DFT (PBEsol) run on intermetallic PtCuAl2 [Cm] (remark: doubtful: it includes the strain energy of another functional's geometry) finished: formation energy from the elements = -0.61 eV atom⁻¹
DFT-LDA run on PbGeSSe [Pmn21] finished: formation energy from the elements = -0.40 eV atom⁻¹
DFT (PBE) run on KLaPt2Sb2 [Pmm2] finished: formation energy from the elements = -0.74 eV atom⁻¹
PBE+U run on LiCuVF6 [P321] finished: formation energy from the elements = -2.75 eV atom⁻¹
DFT (PBEsol) run on B5P3As2 [Imm2] finished: formation energy from the elements = -0.26 eV atom⁻¹
DFT (PBE) run on intermetallic MnCoPt3Fe3 [P-4m2] finished: formation energy from the elements = -0.16 eV atom⁻¹
DFT (PBE) run on Fe5Au4Ag [Imma] finished: formation energy from the elements = 0.20 eV atom⁻¹
DFT (PBEsol) run on Hf2ZrTiO8 [C222] finished: formation energy from the elements = -3.48 eV atom⁻¹